compound; case; theory; remark; result
bare monoclinic ZrO2(-111); reaction Zr* + TaCl5(g) → [1 Ta in Zr's place, with 1 Cl adsorbed]* + ZrCl4(g) at a top Zr atom (originally bonded to 6 O), 1.33 nm² cell; HSE06-D3(BJ)//r2SCAN+rVV10; not checked against measurements; reaction energy for the conversion step -1.30 eV
isolated neutral Ne–Ag atom pair; lowest electronic state found, relative to the separate atoms; scalar-relativistic ωB97M-V; not checked against measurements; "V(r = 0.5 Å) 932.4 eV; V(r = 0.6 Å) 520.6 eV; V(r = 0.7 Å) 308.4 eV; V(r = 0.8 Å) 191.1 eV; V(r = 0.9 Å) 121.9 eV; V(r = 1 Å) 79.02 eV"
fluorosilicate glass (SiOF) with 7% F (modelled as Si36F8O68); reaction Si-F + HBr → Si-Br + HF of one molecule with one Si-F bond, at one 1.58 Å bond picked for a low transition state, with the attacked Si bonded to 1 F and 3 O, and the leaving F to 1 Si; r2SCAN+rVV10; "this method missed its lab check on reaction energies; the glass is a bond-switching model"; E(reacted glass) + E(gas-phase by-product) − E(pristine glass) − E(gas-phase reactant) 0.52 eV
the second transition state in the aqueous oxidation of the Si-H bond of Si(GeH3)2(OH)-H (a cluster model of SiGe) by peracetic acid; "3 further explicit waters, etchant at 1 mol/L, multistep oxidation; at this point: 2 H transfers"; B3LYP-D4/C-PCM; -; "Si(central)–H(leaving) bond length 1.489 Å; magnitude of the imaginary frequency ν‡ 529 cm-1"
amorphous InGaZnO4 of low density (5.53 g/cm³); defect-free; LAK ΔSCF on r2SCAN geometries; "such values missed their lab check; a learned potential made the glass"; "change in the mean binding-energy difference O 1s less In 3d (relative to crystalline In2O3, highest of 8 quenched samples) 0.29 eV; 1-standard-deviation spread of the change in the mean oxygen 1s minus indium 3d binding energy difference over 8 quenched samples 0.10 eV; change in the mean binding-energy difference O 1s less Zn 2p (relative to crystalline ZnO, mean over 8 quenched samples) -0.28 eV; change in the mean binding-energy difference O 1s less Zn 2p (relative to crystalline ZnO, lowest of 8 quenched samples) -0.43 eV; change in the mean binding-energy difference O 1s less Zn 2p (relative to crystalline ZnO, highest of 8 quenched samples) -0.09 eV; 1-standard-deviation spread of the change in the mean oxygen 1s minus zinc 2p binding energy difference over 8 quenched samples 0.11 eV"
Ge–Si bond cleavage in GeH(SiH3)F-SiH3 (a cluster model of SiGe) by OH⁻ in aqueous solution; 3 further explicit waters, etchant at 1 mol/L, associative path; ωB97M-V/SMD//B3LYP-D4; "this method missed its lab check; no saddle was found, so a constrained structure stands in for it"; electronic energy of the second transition state relative to the separated reactants (Ge-O forms and Ge-Si breaks) 76.3 kJ/mol
N on Si's site near the interface of Al2O3 on Si(001); 3.5 Å into the Si from interface 1, the upper (001) face of Si against Al2O3; HISS; "one site in one model; the same calculation in HSE06 missed its lab check"; 0/-1 trap level above the silicon valence band edge 1.20 eV
isolated neutral Ca–Ru atom pair; lowest electronic state found, relative to the separate atoms; scalar-relativistic LDA; not checked against measurements; V(r = 2 Å) -2.967 eV
clean AlN(10-10) surface; "surface Al atom (bonded to 3 N, and to O of the adsorbate; 0.1 Å above the adsorbate-free surface's top heavy atom) beside the adsorbed product of the step MoO2Cl2 → MoO2Cl* + Cl*, coverage 1.08 per nm²"; r2SCAN on r2SCAN+rVV10 geometries; the product may have lower forms; "atoms-in-molecules (AIM) charge on Al in the ground state 2.43 e; Al Bader charge (core-hole state, incl. hole charge) 2.76 e"
gaseous CuFCl; name: chlorofluorocopper; r2SCAN-D4//ωB97X-D3(BJ); "not checked against measurements; an electronic state is unsure; a ground state's spin is unsure"; adiabatic ionization energy (AIE) 11.51 eV
reaction RuOF4(g) + 2 CH3CH2OH(g) → Ru(s) + 2 CH3CHO(g) + 1/2 O2(g) + 4 HF(g); -; r2SCAN+rVV10//rev-vdW-DF2; this method missed its lab check, putting depositions too far uphill; "reaction energy from total electronic energies -0.33 eV; ΔG at 200 °C with each gas at 1 bar -3.01 eV; ΔG at 300 °C with each gas at 1 bar -3.50 eV; ΔG at 400 °C with each gas at 1 bar -4.00 eV"
gas-phase electron–N2O collision process yielding the N2⁺ fragment ion, a neutral O atom and 2 free electrons; parent molecule: nitrous oxide; PBE0-D3(BJ)//ωB97X-D3(BJ); -; Eth (thermochemical, 0 K) 17.76 eV
isolated neutral K–Bi atom pair; lowest electronic state found, classical scattering by the repulsive part of the potential, by centre-of-mass energy; scalar-relativistic PBE0; not checked against measurements; "elastic momentum-transfer cross section Qm at 100 eV 5.15 Å²; elastic momentum-transfer cross section Qm at 300 eV 3.09 Å²; elastic momentum-transfer cross section Qm at 1000 eV 1.62 Å²; elastic momentum-transfer cross section Qm at 3000 eV 0.831 Å²"
pseudomorphic Os overlayer on Ta(110); 3 monolayers; r2SCAN+rVV10; -; "workfunction 5.04 eV; shortest distance between the first layer and substrate Ta atoms 2.66 Å; atoms-in-molecules (AIM) charge per atom of the first layer -0.54 e; abs(ms) per atom in the topmost layer, Hirshfeld partitioning 0.48 μB; εd − EF (top layer) -1.51 eV"
4H-SiC; F–vacancy defect pair (F_C–V_Si), on the hexagonal site of Si and the quasi-cubic site of C, net spin 2 μB at charge +1 and 1 μB at charge 0, in a metastable form at charge 0; DD-r2SCAN; such values missed their lab check; "E(q = +1, Req of q = 0) − E(q = +1, Req of q = +1) 0.36 eV; Huang–Rhys S of the final charge state +1 after a vertical transition at the geometry of charge state 0 6.0; effective phonon energy ħΩ in charge state +1, along the +1/0 configuration coordinate 52 meV; E(q = 0, Req of q = +1) − E(q = 0, Req of q = 0) 0.40 eV; Huang–Rhys S of the final charge state 0 after a vertical transition at the geometry of charge state +1 5.8; effective phonon energy ħΩ in charge state 0, along the +1/0 configuration coordinate 61 meV"
slab model of the monoclinic HfO2 (-101) surface (P21/c, free-standing, 8 cation layers); with 3 × (O replaced by 2 F) on each face per 35 Å² cell; PBEsol on r2SCAN+rVV10 geometries; not checked against measurements; "γ_surf (mean of both faces, relative to the crystal and free HF and H2O at 0 K) -0.81 J/m2; total energy referenced to the monoclinic (P21/c) bulk crystal and isolated HF and H2O at T = 0 K -220.3 meV per cation; ΔE per O → 2 F exchange vs. the bare slab (HF in, H2O out, negative if favorable) -1.667 eV; vacuum-level difference ΔE_vac between the two sides (absolute value) 0.01 eV"